Calculated properties

compound	space group	system	method	result
C40 titanium disilicide	P6₂22	-	r2SCAN	phonon-limited resistivity at 300 K along the best direction in r2SCAN, with any correction for spin-orbit coupling 12.32 μΩ cm
Sr₃Ag₆Sn₅	Immm	-	r2SCAN+rVV10	volume 24.1 Å³ per atom
Ag₂InGaTe₄	I-4	(110) face	r2SCAN+rVV10	surface energy 0.39 J/m²
strontium aluminate	P2₁/m	-	r2SCAN	lattice thermal conductivity along a at 300 K by the Boltzmann equation in r2SCAN 20.57 W/(m K); lattice thermal conductivity along b at 300 K by the Boltzmann equation in r2SCAN 14.16 W/(m K); lattice thermal conductivity along c at 300 K by the Boltzmann equation in r2SCAN 10.25 W/(m K); free path beyond which half of the heat is carried at 300 K by the Boltzmann equation in r2SCAN 47.5 nm; mean lattice thermal conductivity with one isotope of each element at 300 K by the Boltzmann equation in r2SCAN 14.93 W/(m K); share of the heat-carrying phonons' scattering that is by four-phonon collisions at 300 K by the Boltzmann equation in r2SCAN 3.0 %
Bi4MgTe7	P-3m1	-	AMSET without the carriers' screening of phonons (r2SCAN's bands fitted to HSE06's, with spin-orbit coupling)	rate at which polar phonons scatter holes in the pure crystal at 600 K 99.6 per ps
BaCuScSe3	Cmcm	-	r2SCAN	volume 24.1 Å³ per atom
LuP3O9	Cc	-	r2SCAN	shear modulus 32 GPa; Young's modulus 75 GPa
V2WMo	Fm-3m	-	r2SCAN	width of the hyperbolic range of photon energy 0.00 eV; chroma C* 1; lightness L* 80.7; redness a* -1; yellowness b* 1; least plasma energy over polarisations 7.75 eV
Cu3Au-type MnPd₃	-	-	r2SCAN	formation energy -0.36 eV per atom
VFe4Co	P3m1	double counting: fixed, bands: r2scan, kelvin: 600	r2SCAN+DMFT at 600 K with a fixed double counting, paramagnetic, with an assumed rate for phonons	resistivity at 600 K by DMFT 73 μΩ cm; paramagnet's Seebeck coefficient at 600 K by DMFT 14 μV/K
PdSeS	P2₁2₁2₁	(001) face	r2SCAN+rVV10	ionization potential 5.04 eV
orthorhombic zinc tin nitride	Pna2₁	(010) face	r2SCAN+rVV10	surface energy 1.84 J/m²